Calculated properties

Crystal, Case, Method, Remark, Result
"B–F hydrolysis of [BF₃-F]⁻ (aq, HF-assisted)", "3 extra explicit H2O, [etchant] = 1 M, direct route, no adduct", ωB97M-V/C-PCM//B3LYP-D4, this method missed its lab check; the change with temperature is unreliable, log10 of the Eyring rate constant per bond (s⁻¹) at 80 °C and 1 M etchant -9.0
"Si(OH)₃-NH₂ + H₃PO₄ reaction in water (Si–N bond breaking, silicon nitride cluster model)", "1 M etchant, 6 more waters treated explicitly, associative channel", PBE0-D3(BJ)/SMD//B3LYP-D4, this method missed its lab check; the change with temperature is unreliable; ωB97M-V's Si-N barriers are far below those from measured etch rates, log10 of the Eyring rate constant per bond (s⁻¹) at 80 °C and 1 M etchant 8.7; log10 of the Eyring rate constant per bond (s⁻¹) at 160 °C and 1 M etchant 9.2
aqueous cleavage of the Si-H bond of Si(OSiH3)2(SiH3)-H (a cluster model of silicon's native oxide) by F⁻ with NH4⁺, associative route in 1 M pre-associated etchant with 3 extra explicit solvent waters, ωB97M-V/C-PCM//B3LYP-D4, this method missed its lab check; the change with temperature is unreliable, log10 of the Eyring rate constant per bond (s⁻¹) at 80 °C and 1 M preassociated etchant 1.6
"aqueous cleavage of the Si-C bond of SiH-CH2 at a corner of the cage Si4(CH2)6, whose other corners bear H (a cluster model of SiC) by HF", "3 extra explicit H2O, [etchant] = 1 M, direct route, no adduct", PBE0-D3(BJ)/SMD//B3LYP-D4, this method missed its lab check; the change with temperature is unreliable, log10 of the Eyring rate constant per bond (s⁻¹) at 80 °C and 1 M etchant -16.9
"aqueous Si(OSiH₃)F₂-OSiH₃ + F⁻ reaction (Si–O cleavage, SiO₂ cluster model)", "1 M etchant, 2 more waters treated explicitly, associative channel", ωB97M-V/C-PCM//B3LYP-D4, this method missed its lab check; the change with temperature is unreliable, log10 of the Eyring rate constant per bond (s⁻¹) at 80 °C and 1 M etchant 3.2
aqueous H2O attack on the Si-O bond of the Si(CH₂CH₂CF₃)(CH₃)₂-OSiH₃ cluster (silylated oxide or low-k film model), "associative pathway in pure water, 3 extra explicit H2O", LC-ωPBE-D3(BJ)/SMD//B3LYP-D4, this method missed its lab check; the change with temperature is unreliable, base-10 logarithm of the per-bond Eyring rate (s⁻¹) in neat water at 80 °C -11.1; base-10 logarithm of the per-bond Eyring rate (s⁻¹) in neat water at 160 °C -8.4
NH₃-mediated oxidation of the Ge-H linkage of cluster GeH₂(SiH₃)-H (SiGe model) by H₂O₂ in H2O, "3 more explicit waters, c(etchant) = 1 mol/L, etchant preassembled, oxidation in one step", ωB97M-V/C-PCM//B3LYP-D4, "this method missed its lab check; the change with temperature is unreliable; B3LYP-D4 and ωB97M-V disagree, so the saddle may be misplaced; probably too high, as this functional overestimates saddles with a long O-O bond; ωB97M-V's barriers for Ge and SiGe are far above those from measured etch rates", log10 of the Eyring rate constant per bond (s⁻¹) at 80 °C and 1 M preassociated etchant -13.7
Ti-O cleavage by aqueous acetic acid in a Ti(OH)₃-OTi(OH)₃ cluster representing TiO₂, "3 additional explicit water molecules, 1 M etchant, pathway in which the metal first binds the incoming group", ωB97M-V/C-PCM//B3LYP-D4, "this method missed its lab check; the change with temperature is unreliable; rough, as its top isn't a saddle; B3LYP-D4 and ωB97M-V disagree, so the saddle may be misplaced; the metal has fewer neighbors than in many solids, so may react far more easily than its film; the metal may hold too few waters; ωB97M-V's barriers on metals are below measured ones; forms with a further bridge, which can be much lower, were left out", log10 of the Eyring rate constant per bond (s⁻¹) at 80 °C and 1 M etchant 2.6
F⁻ attack on SiH(SiH₃)₂–H (molecular model of silicon) in water with rupture of the Si–H bond, "1 M etchant, 6 more waters treated explicitly, associative channel", LC-ωPBE-D3(BJ)/SMD//B3LYP-D4, this method missed its lab check; the change with temperature is unreliable, log10 of the Eyring rate constant per bond (s⁻¹) at 80 °C and 1 M etchant -4.9
the aqueous cleavage of the Ge-O bond of Ge(OH)3-OSiH3 (a cluster model of SiGe's oxide) by acid hydrolysis with H3O⁺, "no further explicit waters, etchant at 1 mol/L, associative path", PBE0-D3(BJ)/SMD//B3LYP-D4, this method missed its lab check; the change with temperature is unreliable; with so few waters the barrier may be far off, log10 of the Eyring rate constant per bond (s⁻¹) at 80 °C and 1 M etchant 3.5; log10 of the Eyring rate constant per bond (s⁻¹) at 160 °C and 1 M etchant 4.2
Si–O bond cleavage in Si(OH)₃-OSiH₃ (a cluster model of SiO₂) by H₃PO₄ in aqueous solution, "1 M etchant, 4 more waters treated explicitly, associative channel", r2SCAN-D4/SMD//B3LYP-D4, this method missed its lab check; the change with temperature is unreliable, log10 of the Eyring rate constant per bond (s⁻¹) at 80 °C and 1 M etchant 2.6; log10 of the Eyring rate constant per bond (s⁻¹) at 160 °C and 1 M etchant 2.3
rupture of the Hf–O linkage of Hf(OH)₃–OSi(OH)₃ (a molecular model of hafnium silicate) on reaction with HCl in water, "3 additional explicit water molecules, 1 M preassociated etchant, incoming ligand binds to the metal first", ωB97M-V/SMD//B3LYP-D4, "this method missed its lab check; the change with temperature is unreliable; the metal has fewer neighbors than in many solids, so may react far more easily than its film; the metal may hold too few waters; ωB97M-V's barriers on metals are below measured ones; forms with a further bridge, which can be much lower, were left out", log10 of the Eyring rate constant per bond (s⁻¹) at 80 °C and 1 M preassociated etchant 2.4